Simulation summary

At the r²SCAN level, a H_i-W_Hf pair in monoclinic HfO2 (#14) (total magnetic moment 1 μB for q = -2 and 0 μB for q = -3) (remark: the host also self-traps holes; such energies were too low in their lab check) shows a vertical emission energy for recombination of a valence band hole with the defect in charge state -3 of 3.57 eV.
At the r²SCAN level, a Zn atom (bonded to 3 O; to 4 O without the defect; 1.36 Å from the defect) at an O vacancy with one H 4.2 Å away (charge -1; as H on metal; the missing O was bonded to 1 Ga and 3 Zn; the metals nearest to the vacant site are Zn at 1.4 Å, Zn at 1.4 Å, Zn at 1.6 Å, Zn at 3.4 Å and Zn at 3.4 Å) in amorphous In-Ga-Zn oxide (In:Ga:Zn = 1:3:6) (remark: not checked against measurements; a learned potential made the glass; metals trap two of the electrons, and in HSE06 such forms are almost never as stable as charge +1; without the cell's charged background, about 0.2 eV higher per unit of positive charge; with the core hole its sign may differ) shows an initial-state Zn 1s binding energy relative to the average for zinc in the defect-free film of 0.23 eV and a Zn 1s BE shift (initial state only, same atom, defective minus pristine) of 0.89 eV.